Relaxed structures from a DFT study of interstitial Cr in ScAl7N8 (Cm)

They can include metastable forms and reference structures, such as a clean host or a free molecule. Learned potentials proposed many of the starting structures, and made any amorphous part.

A periodic cell (Al28CrN32Sc4, charge +6), relaxed in HSE06 with forces of up to 0.14 eV/Å left:
65
Lattice="-5.0116 6.3218 5.4805 5.0116 6.3218 -5.4805 -5.0257 6.3218 -5.484" pbc="T T T"
Al 0.136 11.132 -8.173
N -0.755 9.47 -7.64
N -0.56 12.622 -7.354
Al -2.472 12.634 -7.319
Al -2.737 9.47 -7.211
Al -4.596 15.792 -5.695
Sc -0.092 9.47 -5.568
N -2.949 6.31 -5.468
Al -0.077 6.442 -5.535
N 1.883 6.384 -5.517
N 2.125 9.47 -5.487
Al -0.077 12.497 -5.535
N -2.949 12.629 -5.468
N -2.715 15.792 -5.496
Al -5.025 9.47 -5.408
N -3.075 9.47 -5.41
Al 2.523 7.843 -4.518
N -5.626 7.948 -4.526
Al -2.503 7.895 -4.495
N -0.615 7.883 -4.522
N -5.626 10.991 -4.526
Al -2.503 11.044 -4.495
N -0.615 11.057 -4.522
Al -2.368 14.124 -4.528
N -5.457 14.501 -4.52
N -5.456 17.082 -4.52
Al -4.964 7.905 -2.762
Al 0.025 7.88 -2.763
Al -4.964 11.035 -2.762
Al 0.024 11.059 -2.763
N -3.018 4.724 -2.747
N 1.907 4.717 -2.704
N -3.07 7.918 -2.68
N 1.925 7.861 -2.738
N -3.07 11.022 -2.68
Al -4.875 14.13 -2.693
N -3.018 14.216 -2.747
Al -0.041 4.766 -2.614
Al -7.46 9.47 -2.002
N -5.606 9.47 -2.029
Al -2.416 3.148 -1.88
N -0.625 6.344 -1.892
N -5.571 12.639 -1.874
N -0.625 12.595 -1.892
N -0.532 3.148 -1.777
Al -2.5 6.345 -1.824
Al -2.403 9.47 -1.786
N -0.477 9.47 -1.821
Al -7.483 12.628 -1.838
Al -2.5 12.595 -1.824
Sc -5.319 9.47 -0.09
N -3.129 6.234 -0.036
Sc -0.016 6.35 0.013
Sc -0.016 12.59 0.013
N -2.937 9.47 0.204
Al -3.332 7.754 0.941
Al -3.332 11.186 0.941
Al -2.489 4.775 0.963
N -5.378 7.735 0.991
Al -7.38 11.138 0.952
N -5.378 11.204 0.991
Cr -1.412 9.47 1.522
N -3.086 4.757 2.743
N -3.105 7.901 2.776
Al -5.052 7.851 2.867

A periodic cell (Al28CrN32Sc4, charge -2, net moment 4 μB), relaxed in HSE06:
65
Lattice="-5.0116 6.3218 5.4805 5.0116 6.3218 -5.4805 -5.0257 6.3218 -5.484" pbc="T T T"
Al -0.006 11.035 -8.099
N -0.662 9.483 -7.365
Al -2.518 9.488 -7.326
Al -2.455 12.641 -7.337
N -0.563 12.643 -7.282
Al -2.518 15.796 -7.325
Sc 0.098 9.211 -5.492
N -3.096 9.538 -5.508
N -2.887 12.642 -5.503
N -3.104 15.745 -5.513
N -2.904 6.317 -5.421
Al -5.001 9.53 -5.434
N 2.205 9.5 -5.443
Sc -4.949 12.642 -5.403
Al -5.01 15.753 -5.435
Al -0.962 6.307 -5.031
Al 2.681 7.921 -4.561
Al -2.357 11.046 -4.618
N -0.483 11.074 -4.589
Al -2.353 14.242 -4.624
N -5.409 8.037 -4.418
Al -2.772 8.033 -4.412
N -5.552 10.993 -4.441
N -5.551 14.288 -4.437
N -5.417 17.249 -4.422
N -0.938 7.965 -4.239
N 1.937 4.758 -2.771
N 1.939 7.883 -2.772
N -2.943 11.027 -2.816
Al 0.088 11.021 -2.82
N -2.934 14.267 -2.827
Al 0.009 4.745 -2.676
Al 0.01 7.892 -2.677
Al -4.932 11.035 -2.654
N -3.154 4.719 -2.556
Al -5.01 7.927 -2.616
N -3.146 7.921 -2.561
Al -4.923 14.246 -2.648
N -0.382 12.642 -2.079
Al -2.219 12.651 -2.049
N -5.671 9.479 -1.882
Al -7.549 12.641 -1.881
N -5.695 12.639 -1.938
Al -2.391 3.139 -1.795
N -0.483 3.137 -1.782
Al -2.496 6.32 -1.769
N -0.592 6.32 -1.849
Al -2.391 9.502 -1.795
N -0.486 9.502 -1.788
Cr -4.122 12.634 -0.743
N -2.27 12.652 -0.061
Al -4.94 6.32 0.033
N -2.801 9.455 0.036
Sc -4.91 9.756 -0.006
Sc -0.134 12.643 -0.017
N -2.988 6.319 0.068
N -5.491 7.888 0.89
Al -2.348 11.048 0.909
Al -2.404 4.733 0.967
Al -2.402 7.904 0.969
Al -7.796 10.922 1.072
N -5.966 10.978 1.253
N -3.055 4.715 2.743
Al -4.924 7.941 2.66
N -3.055 7.924 2.745

A periodic cell (Al28CrN32Sc4, charge -2, net moment 2 μB), relaxed in HSE06 with forces of up to 0.15 eV/Å left:
65
Lattice="-5.0116 6.3218 5.4805 5.0116 6.3218 -5.4805 -5.0257 6.3218 -5.484" pbc="T T T"
Al -0.009 11.044 -8.1
N -0.662 9.489 -7.366
Al -2.515 9.497 -7.319
Al -2.461 12.641 -7.319
N -0.571 12.643 -7.264
Al -2.513 15.788 -7.315
Sc 0.081 9.175 -5.483
N -3.089 9.523 -5.493
N -2.9 12.641 -5.482
N -3.092 15.759 -5.492
N -2.869 6.32 -5.435
Al -4.995 9.496 -5.434
N 2.174 9.486 -5.446
Sc -4.96 12.643 -5.38
Al -5.002 15.788 -5.431
Al -0.797 6.319 -5.045
Al 2.649 7.899 -4.572
Al -2.375 11.04 -4.596
N -0.504 11.067 -4.57
Al -2.375 14.243 -4.596
N -5.567 10.96 -4.478
N -5.566 14.321 -4.471
N -5.437 8.018 -4.411
Al -2.733 7.997 -4.41
N -5.445 17.271 -4.417
N -0.93 7.961 -4.189
N 1.93 4.764 -2.758
N 1.936 7.876 -2.757
N -2.977 11.047 -2.776
Al 0.113 11.005 -2.823
N -2.975 14.231 -2.777
Al -4.981 11.013 -2.704
Al -4.983 14.268 -2.693
N -3.156 4.721 -2.559
Al 0.005 4.745 -2.642
Al -5.015 7.919 -2.614
N -3.153 7.914 -2.56
Al 0.009 7.894 -2.64
N -5.689 12.634 -2.057
Al -2.131 12.641 -2.086
N -0.321 12.639 -2.086
N -5.667 9.478 -1.88
Al -7.537 12.64 -1.884
Al -2.405 3.136 -1.789
N -0.492 3.118 -1.773
Al -2.503 6.318 -1.759
N -0.597 6.319 -1.815
Al -2.401 9.496 -1.792
N -0.49 9.519 -1.773
Cr -4.057 12.647 -0.912
N -2.254 12.654 -0.116
N -2.832 9.47 0.03
Sc -4.926 9.787 0.004
Sc -0.109 12.643 -0.011
Al -4.961 6.319 0.051
N -3.006 6.319 0.079
N -5.514 7.895 0.91
Al -2.387 11.076 0.895
Al -2.419 4.719 0.957
Al -2.417 7.919 0.958
Al -7.749 10.963 1.071
N -5.948 10.999 1.29
N -3.04 4.7 2.742
N -3.04 7.937 2.742
Al -4.899 7.952 2.658

A periodic cell (Al28CrN32Sc4, charge +5, net moment 1 μB), relaxed in DD-RSH-CAM with forces of up to 0.15 eV/Å left:
65
Lattice="-5.0116 6.3218 5.4805 5.0116 6.3218 -5.4805 -5.0257 6.3218 -5.484" pbc="T T T"
Sc -0.043 12.609 -10.928
Al 0.083 11.092 -8.217
N -0.73 9.431 -7.599
N -0.567 12.62 -7.382
Al -2.462 12.682 -7.34
Al -2.731 9.557 -7.182
Al -4.722 15.914 -5.675
Al -0.107 12.497 -5.57
Al 0.012 6.378 -5.453
N 1.97 6.382 -5.51
Sc -0.052 9.479 -5.532
N 2.022 9.481 -5.525
N -2.914 12.66 -5.478
N -2.865 15.82 -5.5
Al -5.026 9.485 -5.411
N -3.077 9.49 -5.402
Al 2.545 7.955 -4.56
Al -2.373 14.195 -4.565
Al -2.488 7.891 -4.514
N -0.605 7.852 -4.519
N -5.607 7.965 -4.521
N -5.608 11.015 -4.523
Al -2.492 11.066 -4.491
N -0.628 11.099 -4.51
N -5.429 14.431 -4.456
N -5.717 17.105 -4.48
N -3.067 4.726 -2.768
Al -4.973 7.924 -2.763
Al 0.041 7.887 -2.771
N 1.938 7.903 -2.757
Al -4.961 11.039 -2.77
Al 0.06 11.098 -2.783
N -2.949 14.235 -2.75
Al 0.005 4.796 -2.726
N 1.927 4.763 -2.726
N -3.072 7.921 -2.695
N -3.057 11.038 -2.673
Al -4.771 14.125 -2.56
Al -7.475 9.497 -1.96
N -5.615 9.489 -1.993
Al -2.508 6.324 -1.86
N -0.618 6.344 -1.915
N -0.563 12.645 -1.913
Al -2.393 3.198 -1.822
N -0.477 3.192 -1.81
Al -2.388 9.463 -1.828
N -0.483 9.496 -1.84
Al -7.426 12.635 -1.839
N -5.516 12.63 -1.824
Al -2.444 12.614 -1.843
N -3.145 6.207 -0.071
Sc -5.122 9.576 -0.075
Sc 0.026 6.311 -0.029
N -7.997 12.654 -0.023
N -2.897 9.422 0.174
Al -2.477 4.715 0.905
Al -3.395 7.72 0.854
N -5.364 7.787 0.948
Al -7.418 11.14 0.938
Al -2.681 11.211 0.932
N -5.541 11.205 0.982
Cr -1.481 9.14 1.62
N -3.056 4.79 2.719
N -2.966 7.995 2.661
Al -5.056 7.917 2.829

A periodic cell (Al28CrN32Sc4, charge +4, net moment 2 μB), relaxed in DD-RSH-CAM with forces of up to 0.14 eV/Å left:
65
Lattice="-5.0116 6.3218 5.4805 5.0116 6.3218 -5.4805 -5.0257 6.3218 -5.484" pbc="T T T"
Al 0.083 11.094 -8.225
N -0.727 9.444 -7.562
N -0.559 12.623 -7.376
Al -2.454 12.666 -7.341
Al -2.721 9.521 -7.154
Al -0.103 12.498 -5.56
Al -4.744 15.854 -5.628
Al -0.002 6.382 -5.467
N 1.95 6.404 -5.524
Sc -0.031 9.47 -5.539
N 2.041 9.486 -5.52
Sc -5.01 12.677 -5.484
N -2.912 12.652 -5.484
N -2.853 15.819 -5.505
Sc -5.036 18.926 -5.461
Al -5.038 9.491 -5.411
N -3.092 9.487 -5.384
Al 2.551 7.954 -4.561
Al -2.375 14.195 -4.566
Al -2.484 7.889 -4.508
N -0.605 7.853 -4.515
N -5.606 7.962 -4.521
N -5.605 11.023 -4.52
Al -2.49 11.065 -4.491
N -0.625 11.09 -4.513
N -5.39 14.463 -4.457
N -5.695 17.153 -4.503
N -3.061 4.725 -2.767
N 1.961 4.721 -2.755
Al -4.97 7.921 -2.765
Al 0.039 7.887 -2.767
N 1.941 7.891 -2.758
Al -4.965 11.044 -2.766
Al 0.052 11.083 -2.777
N -2.952 14.237 -2.753
Al 0.021 4.784 -2.726
N -3.067 7.915 -2.692
N -3.059 11.04 -2.676
Al -4.8 14.134 -2.643
N -5.613 9.485 -2.002
Al -2.495 6.318 -1.859
N -0.602 6.336 -1.912
Al -7.477 9.491 -1.946
Al -2.453 12.627 -1.852
N -0.575 12.635 -1.919
Al -2.395 3.189 -1.828
N -0.48 3.184 -1.813
Al -2.395 9.463 -1.809
N -0.482 9.489 -1.834
Al -7.433 12.633 -1.848
N -5.52 12.639 -1.836
N -3.142 6.208 -0.07
Sc -5.145 9.58 -0.075
N -7.981 12.656 -0.023
N -2.943 9.438 0.144
Al -2.47 4.718 0.912
Al -3.37 7.726 0.86
N -5.363 7.785 0.948
Al -7.419 11.133 0.931
Al -2.668 11.227 0.881
N -5.542 11.213 0.989
Cr -1.541 9.232 1.664
N -3.061 4.774 2.721
N -3.015 7.956 2.698
Al -5.034 7.9 2.83

A periodic cell (Al28CrN32Sc4, charge +3, net moment 3 μB), relaxed in DD-RSH-CAM:
65
Lattice="-5.0116 6.3218 5.4805 5.0116 6.3218 -5.4805 -5.0257 6.3218 -5.484" pbc="T T T"
Al 0.075 11.081 -8.225
N -0.698 9.45 -7.508
N -0.554 12.625 -7.373
Al -2.445 12.651 -7.345
Al -2.687 9.502 -7.113
Al -0.102 12.503 -5.552
Al -4.785 15.804 -5.567
Al -0.011 6.388 -5.481
N 1.94 6.423 -5.533
Sc -0.002 9.468 -5.53
N 2.066 9.489 -5.514
N -2.898 12.642 -5.492
Sc -5.016 12.698 -5.474
N -2.858 15.822 -5.508
Sc -5.018 18.921 -5.467
Al -5.045 9.495 -5.409
N -3.102 9.486 -5.361
Al 2.559 7.953 -4.559
Al -2.392 14.197 -4.567
Al -2.478 7.886 -4.501
N -0.603 7.853 -4.51
N -5.601 7.957 -4.522
N -5.606 11.022 -4.515
Al -2.485 11.069 -4.487
N -0.62 11.088 -4.505
N -5.402 14.414 -4.47
N -5.69 17.191 -4.508
N -3.06 4.722 -2.771
N 1.984 4.686 -2.776
Al -4.971 7.919 -2.764
Al 0.035 7.884 -2.759
N 1.942 7.882 -2.757
Al -4.968 11.052 -2.765
Al 0.049 11.076 -2.763
Al 0.032 4.774 -2.733
N -3.067 7.908 -2.694
N -3.06 11.046 -2.678
Al -4.816 14.165 -2.714
N -2.941 14.241 -2.749
N -5.62 9.486 -2.007
Al -2.49 6.309 -1.863
N -0.597 6.325 -1.923
Al -7.488 9.49 -1.934
Al -7.425 12.641 -1.858
Al -2.457 12.641 -1.86
N -0.579 12.633 -1.919
Al -2.392 3.184 -1.833
N -0.479 3.184 -1.813
Al -2.401 9.463 -1.805
N -0.482 9.484 -1.824
N -5.515 12.651 -1.846
N -3.146 6.199 -0.075
Sc -5.146 9.569 -0.075
N -7.963 12.66 -0.026
N -2.982 9.458 0.086
Al -3.318 7.735 0.841
Al -2.657 11.238 0.832
Al -2.462 4.722 0.917
N -5.363 7.782 0.947
Al -7.421 11.126 0.926
N -5.541 11.213 0.982
Cr -1.653 9.311 1.721
N -3.062 4.774 2.722
N -3.04 7.951 2.714
Al -5.026 7.898 2.822

A periodic cell (Al28CrN32Sc4, charge +2, net moment 2 μB), relaxed in DD-RSH-CAM:
65
Lattice="-5.0116 6.3218 5.4805 5.0116 6.3218 -5.4805 -5.0257 6.3218 -5.484" pbc="T T T"
Al 0.092 11.125 -8.203
N -0.657 9.496 -7.453
Al -2.425 12.668 -7.327
N -0.525 12.661 -7.321
Al -2.684 9.495 -7.117
Sc -4.995 6.327 -5.487
N -2.932 6.345 -5.495
Al -0.024 6.376 -5.479
N 1.93 6.456 -5.546
Sc 0.011 9.497 -5.508
N 2.08 9.497 -5.515
N -2.933 12.648 -5.495
Al -0.023 12.617 -5.479
Sc -4.996 12.666 -5.487
Al -4.929 15.819 -5.528
N -3.007 15.818 -5.489
Al -5.039 9.497 -5.417
N -3.091 9.497 -5.358
Al -2.428 14.223 -4.572
Al -2.465 7.895 -4.497
N -0.593 7.855 -4.503
N -5.601 7.982 -4.498
Al 2.561 7.967 -4.548
N -5.601 11.011 -4.498
Al -2.466 11.098 -4.497
N -0.593 11.138 -4.504
N -5.643 14.337 -4.498
N -5.643 17.3 -4.499
N -3.043 4.733 -2.768
N 1.985 4.743 -2.769
Al 0.04 4.775 -2.75
Al 0.045 7.896 -2.752
Al 0.045 11.097 -2.752
N -3.043 14.26 -2.768
Al -4.978 7.941 -2.738
N -3.066 7.923 -2.692
N 1.95 7.9 -2.744
Al -4.978 11.052 -2.738
N -3.066 11.07 -2.692
Al -4.918 14.19 -2.721
Al -2.477 6.311 -1.882
N -0.591 6.329 -1.934
Al -7.506 9.497 -1.872
N -5.624 9.496 -1.94
Al -2.477 12.682 -1.883
N -0.591 12.664 -1.934
Al -2.401 3.175 -1.848
N -0.469 3.175 -1.826
Al -2.403 9.497 -1.821
N -0.501 9.496 -1.837
Al -7.437 12.647 -1.846
N -5.536 12.653 -1.841
N -3.082 6.216 -0.065
Sc -5.002 9.497 -0.018
N -2.899 9.497 0.069
Al -2.594 7.697 0.824
Al -2.595 11.296 0.822
Al -2.451 4.704 0.932
Al -7.439 11.092 0.909
N -5.549 7.817 0.963
N -5.549 11.176 0.963
Cr -1.716 9.497 1.838
N -3.062 4.771 2.736
Al -4.973 7.896 2.73
N -3.027 7.928 2.712

A periodic cell (Al28CrN32Sc4, charge +1, net moment 1 μB), relaxed in DD-RSH-CAM with forces of up to 0.11 eV/Å left:
65
Lattice="-5.0116 6.3218 5.4805 5.0116 6.3218 -5.4805 -5.0257 6.3218 -5.484" pbc="T T T"
Al 0.049 11.088 -8.213
N -0.633 9.481 -7.392
Al -2.433 12.645 -7.335
N -0.532 12.65 -7.325
Al -2.63 9.481 -7.131
Al -0.024 6.348 -5.479
N 1.929 6.42 -5.538
Sc 0.021 9.481 -5.492
N 2.087 9.481 -5.511
Sc -4.996 12.641 -5.501
N -2.933 12.639 -5.503
Al -0.024 12.615 -5.479
Al -4.953 15.803 -5.535
N -3.021 15.803 -5.496
Al -5.043 9.481 -5.433
N -3.095 9.481 -5.369
Al -2.446 14.21 -4.568
N -0.596 7.83 -4.507
Al -2.468 7.874 -4.515
Al 2.557 7.941 -4.548
N -5.607 7.97 -4.505
N -5.607 10.992 -4.505
Al -2.468 11.088 -4.515
N -0.596 11.133 -4.506
N -5.617 14.293 -4.534
N -5.617 17.313 -4.534
N -3.068 4.716 -2.764
N 1.973 4.74 -2.754
Al 0.043 4.758 -2.756
Al 0.031 7.873 -2.755
Al 0.031 11.089 -2.754
N -3.068 14.246 -2.764
Al -4.989 7.923 -2.747
N -3.079 7.907 -2.717
N 1.938 7.885 -2.744
Al -4.989 11.039 -2.747
N -3.079 11.055 -2.717
Al -4.962 14.196 -2.732
Al -2.417 3.159 -1.852
Al -2.496 6.299 -1.886
N -0.61 6.308 -1.943
Al -7.519 9.481 -1.877
N -5.636 9.481 -1.947
N -0.514 9.481 -1.857
Al -7.445 12.639 -1.854
Al -2.496 12.663 -1.886
N -0.61 12.654 -1.944
N -0.488 3.16 -1.835
Al -2.421 9.482 -1.84
N -5.543 12.635 -1.844
N -3.083 6.221 -0.058
Sc -5.001 9.481 -0.025
N -2.923 9.481 0.005
Sc -10.008 12.643 -0.021
N -7.944 12.645 -0.023
Al -2.565 7.732 0.817
Al -2.565 11.23 0.817
Al -2.455 4.7 0.933
Al -7.458 11.075 0.913
N -5.568 7.811 0.961
N -5.567 11.151 0.961
Cr -1.691 9.481 1.826
N -3.074 4.755 2.736
Al -4.969 7.883 2.725
N -3.039 7.9 2.727

A periodic cell (Al28CrN32Sc4, charge -3, net moment 1 μB), relaxed in DD-RSH-CAM with forces of up to 0.20 eV/Å left:
65
Lattice="-5.0116 6.3218 5.4805 5.0116 6.3218 -5.4805 -5.0257 6.3218 -5.484" pbc="T T T"
Al -0.025 11.05 -8.104
N -0.65 9.483 -7.376
Al -2.498 9.482 -7.308
Al -2.455 12.641 -7.286
N -0.572 12.641 -7.25
Sc 0.062 9.131 -5.48
N -3.086 9.492 -5.484
N 2.152 9.475 -5.459
N -2.908 12.641 -5.455
N -3.085 15.791 -5.484
N -2.923 6.32 -5.438
Al -4.999 9.444 -5.444
Al -4.998 15.839 -5.443
Sc -4.979 12.641 -5.326
Al -0.606 6.322 -4.772
Al 2.562 7.852 -4.589
Al -2.368 11.023 -4.599
N -0.495 11.063 -4.582
Al -2.368 14.259 -4.599
N -5.576 10.902 -4.531
N -5.576 14.381 -4.53
N -5.483 7.989 -4.411
Al -2.729 7.956 -4.415
N -5.483 17.294 -4.411
N -0.959 8.009 -4.097
Al -4.962 10.974 -2.777
N -2.973 11.03 -2.792
Al 0.128 11.025 -2.83
Al -4.963 14.308 -2.775
N -2.973 14.252 -2.792
N 1.958 4.754 -2.704
N 1.959 7.886 -2.703
N -3.176 4.734 -2.561
Al 0.04 4.735 -2.6
Al -5.037 7.911 -2.623
N -3.177 7.905 -2.56
Al 0.04 7.904 -2.6
N -5.614 12.64 -2.321
Al -2.163 12.641 -2.081
N -0.355 12.641 -2.123
N -5.661 9.479 -1.895
Al -7.412 12.642 -1.858
N -0.484 3.09 -1.768
Al -2.4 3.152 -1.798
Al -2.505 6.32 -1.754
N -0.589 6.32 -1.78
Al -7.509 9.48 -1.827
Al -2.399 9.486 -1.798
N -0.484 9.55 -1.766
Cr -4.184 12.643 -0.949
N -2.275 12.641 -0.189
N -2.86 9.485 0.022
Sc -4.949 9.828 0.001
Sc -0.134 12.641 -0.038
Al -4.946 6.319 0.051
N -2.987 6.319 0.088
N -5.506 7.898 0.898
Al -2.447 11.108 0.891
Al -2.419 4.694 0.953
Al -2.419 7.944 0.953
Al -7.738 11.006 1.065
N -5.968 10.955 1.381
N -3.021 4.71 2.749
Al -4.883 7.936 2.651
N -3.021 7.93 2.749

A periodic cell (Al28CrN32Sc4, charge -4), relaxed in DD-RSH-CAM with forces of up to 0.13 eV/Å left:
65
Lattice="-5.0116 6.3218 5.4805 5.0116 6.3218 -5.4805 -5.0257 6.3218 -5.484" pbc="T T T"
N -1.345 11.919 -9.124
Al 0.138 11.274 -8.15
Al -2.534 9.48 -7.594
N -0.551 9.582 -7.524
Al -2.264 12.533 -7.518
Al 2.52 9.443 -7.251
N -0.301 12.851 -7.08
Al -4.71 15.738 -5.787
Sc -0.063 9.462 -5.565
N -2.825 12.591 -5.552
N -2.778 15.662 -5.605
Al -4.932 9.447 -5.511
N -2.976 9.456 -5.523
N 2.023 9.442 -5.438
Sc -5.17 18.645 -5.314
N -5.441 14.231 -4.701
Al -2.505 7.847 -4.587
N -0.629 7.77 -4.603
Al 2.616 7.815 -4.564
N -5.537 8 -4.559
N -5.567 10.966 -4.581
Al -2.417 11.046 -4.6
Al -2.411 14.118 -4.574
N -0.533 11.131 -4.501
Cr -6.045 16.185 -4.126
Al 0.05 7.801 -2.876
Al -4.967 14.279 -2.878
N 1.968 7.845 -2.786
Al -4.933 7.947 -2.786
N -3.049 7.957 -2.753
N -3.067 11.042 -2.782
Al -4.969 11.068 -2.825
N -3.075 14.213 -2.758
Al -0.245 4.726 -2.712
Al 0.034 11.041 -2.727
N -2.936 4.76 -2.583
N 1.548 4.771 -2.505
N -0.486 9.366 -2.064
N -0.706 6.376 -1.985
Al -7.424 9.413 -1.963
N -5.576 9.523 -2.029
N -0.686 12.552 -1.867
N -5.601 12.659 -1.931
N -0.626 3.082 -1.792
Al -2.529 6.406 -1.766
Al -2.379 9.503 -1.807
Al -7.527 12.587 -1.798
Al -2.546 12.601 -1.845
Sc 0.138 6.267 -0.156
Al -5.114 12.608 -0.066
N -3.215 12.668 -0.07
Sc -5.082 9.411 -0.037
N -2.982 9.509 0.014
N -8.007 12.583 0.014
N -2.972 6.348 0.118
Al -4.894 6.357 0.162
Al -2.427 4.708 0.925
N -5.662 11.097 0.933
Al -7.682 10.98 0.958
N -5.569 7.8 1.1
Al -2.425 7.967 1.083
Al -2.847 11.181 1.122
N -3.055 4.696 2.744
N -3.204 7.745 2.852
Al -5.051 7.804 2.864

A periodic cell (Al28CrN32Sc4, charge +6), relaxed in DD-RSH-CAM:
65
Lattice="-5.0116 6.3218 5.4805 5.0116 6.3218 -5.4805 -5.0257 6.3218 -5.484" pbc="T T T"
Al 0.17 11.14 -8.122
N -0.766 9.47 -7.676
Al -2.469 12.647 -7.326
N -0.557 12.619 -7.346
Al -2.803 9.47 -7.197
Al -4.587 15.792 -5.745
Al -0.06 6.44 -5.522
N 1.902 6.383 -5.515
Sc -0.096 9.47 -5.536
N 1.976 9.47 -5.515
Al -0.06 12.5 -5.522
N -2.962 12.646 -5.475
N -2.741 15.792 -5.491
Al -5.042 9.47 -5.395
N -3.087 9.47 -5.399
Al 2.517 7.921 -4.566
N -5.626 7.94 -4.52
Al -2.513 7.885 -4.495
N -0.64 7.855 -4.513
N -5.625 10.999 -4.52
Al -2.513 11.054 -4.495
N -0.64 11.085 -4.513
Al -2.358 14.122 -4.527
N -5.515 14.517 -4.508
N -5.515 17.066 -4.508
Cr -6.36 15.791 -3.935
N -3.008 4.72 -2.752
Al -4.969 7.909 -2.773
Al 0.034 7.864 -2.781
N 1.929 7.865 -2.753
Al -4.969 11.03 -2.773
Al 0.034 11.075 -2.78
N -3.008 14.219 -2.752
N 1.922 4.709 -2.707
N -3.076 7.919 -2.672
N -3.076 11.021 -2.672
Al -0.045 4.754 -2.625
Al -4.841 14.121 -2.641
Al -7.456 9.47 -2.021
N -5.608 9.47 -2.021
N -0.616 6.333 -1.898
N -5.569 12.642 -1.866
N -0.617 12.606 -1.899
Al -2.414 3.148 -1.796
N -0.515 3.148 -1.788
Al -2.492 6.348 -1.824
Al -2.394 9.47 -1.805
N -0.478 9.47 -1.834
Al -7.481 12.614 -1.846
Al -2.492 12.591 -1.824
Sc -5.285 9.47 -0.091
N -3.11 6.235 -0.035
Sc -0.025 6.321 0.011
N -7.974 12.616 0.005
Sc -0.026 12.618 0.011
N -2.889 9.47 0.234
Al -2.494 4.697 0.914
Al -3.305 7.748 0.945
Al -3.305 11.192 0.945
N -5.368 7.745 0.985
Al -7.37 11.14 0.954
N -5.369 11.194 0.985
N -3.083 4.752 2.727
N -3.089 7.909 2.773
Al -5.057 7.864 2.856

A periodic cell (Al28CrN32Sc4, charge +6), relaxed in DD-RSH-CAM with forces of up to 0.17 eV/Å left:
65
Lattice="-5.0116 6.3218 5.4805 5.0116 6.3218 -5.4805 -5.0257 6.3218 -5.484" pbc="T T T"
Al 0.131 11.119 -8.117
N -0.686 9.47 -7.51
N -0.558 12.635 -7.352
Al -2.455 12.624 -7.342
Al -2.689 9.47 -7.128
Al -4.674 15.792 -5.708
Al -0.106 6.437 -5.531
N 1.871 6.383 -5.523
Sc -0.023 9.47 -5.505
N 2.176 9.47 -5.489
Al -0.106 12.502 -5.532
N -2.919 12.614 -5.489
Sc -4.993 12.655 -5.472
N -2.769 15.792 -5.503
Al -5.033 9.47 -5.398
N -3.106 9.47 -5.372
Al 2.545 7.812 -4.508
N -5.633 7.939 -4.532
Al -2.496 7.9 -4.488
N -0.62 7.873 -4.514
N -5.633 11.001 -4.533
Al -2.496 11.039 -4.488
N -0.62 11.067 -4.514
Al -2.382 14.125 -4.539
N -5.401 14.492 -4.477
N -5.401 17.091 -4.477
N -3.019 4.723 -2.755
N 1.967 4.659 -2.758
Al -4.968 7.907 -2.772
Al 0.016 7.869 -2.762
Al -4.968 11.033 -2.772
Al 0.016 11.071 -2.762
N -3.019 14.217 -2.755
N -3.076 7.904 -2.689
N 1.914 7.852 -2.745
N -3.076 11.035 -2.689
Al -0.02 4.749 -2.624
Al -4.88 14.142 -2.636
N -5.63 9.47 -2.052
Al -7.481 9.47 -2.009
Al -2.398 3.148 -1.909
N -0.608 6.324 -1.893
Al -7.466 12.637 -1.862
N -5.57 12.627 -1.871
N -0.608 12.615 -1.893
N -0.523 3.148 -1.784
Al -2.491 6.341 -1.827
Al -2.437 9.47 -1.796
N -0.504 9.47 -1.84
Al -2.491 12.599 -1.827
Sc -5.328 9.47 -0.117
N -3.141 6.235 -0.042
Sc -10.005 12.606 0.008
N -7.931 12.647 -0.008
N -3.025 9.47 0.097
Al -3.377 7.781 0.881
Al -7.394 11.136 0.942
Al -3.377 11.158 0.881
Al -2.467 4.806 0.972
N -5.389 7.745 0.989
N -5.389 11.195 0.989
Cr -1.568 9.469 1.652
N -3.097 4.766 2.736
N -3.045 7.959 2.722
Al -5.032 7.868 2.856

A periodic cell (Al28CrN32Sc4, charge -2, net moment 4 μB), relaxed in DD-RSH-CAM with forces of up to 0.14 eV/Å left:
65
Lattice="-5.0116 6.3218 5.4805 5.0116 6.3218 -5.4805 -5.0257 6.3218 -5.484" pbc="T T T"
Al -0.007 11.037 -8.107
N -0.666 9.491 -7.368
Al -2.52 9.491 -7.326
Al -2.454 12.641 -7.337
N -0.562 12.643 -7.283
Al -2.52 15.793 -7.323
Sc 0.091 9.229 -5.492
N -3.093 9.539 -5.505
N -2.891 12.643 -5.505
N -3.103 15.743 -5.509
N -2.894 6.317 -5.416
Al -4.997 9.528 -5.433
N 2.2 9.5 -5.438
Sc -4.952 12.641 -5.406
Al -5.008 15.755 -5.436
Al -0.953 6.304 -5.026
Al 2.687 7.923 -4.56
Al -2.36 11.051 -4.613
N -0.488 11.08 -4.582
Al -2.357 14.237 -4.618
N -5.408 8.038 -4.421
Al -2.759 8.036 -4.409
N -5.552 10.988 -4.444
N -5.551 14.292 -4.445
N -5.42 17.249 -4.427
N -0.934 7.967 -4.243
N 1.934 4.758 -2.771
N 1.935 7.882 -2.771
N -2.944 11.033 -2.812
Al 0.092 11.024 -2.817
N -2.937 14.26 -2.82
Al 0.003 4.744 -2.677
Al 0.005 7.892 -2.679
Al -4.94 11.029 -2.655
Al -4.935 14.254 -2.656
N -3.157 4.717 -2.556
Al -5.009 7.926 -2.621
N -3.147 7.923 -2.562
Al -2.198 12.65 -2.052
N -0.37 12.641 -2.073
N -5.697 12.642 -1.955
N -0.599 6.319 -1.852
N -5.675 9.47 -1.884
Al -7.541 12.641 -1.883
Al -2.393 3.137 -1.791
N -0.487 3.136 -1.78
Al -2.501 6.319 -1.767
Al -2.394 9.505 -1.792
N -0.489 9.503 -1.788
Cr -4.113 12.639 -0.77
N -2.263 12.655 -0.058
Al -4.943 6.321 0.036
N -2.804 9.45 0.039
Sc -4.913 9.745 -0.007
Sc -0.125 12.643 -0.011
N -2.991 6.317 0.07
N -5.497 7.882 0.898
Al -2.35 11.048 0.906
Al -2.402 4.731 0.969
Al -2.4 7.903 0.97
Al -7.786 10.918 1.076
N -5.967 10.973 1.252
N -3.054 4.714 2.744
Al -4.92 7.938 2.664
N -3.055 7.924 2.746
